First-principles data

Task: estimate the HISS result for Co2Ir (space group No. 187) (remark: not the ground state).
Answer: calculated band gap 0.00 eV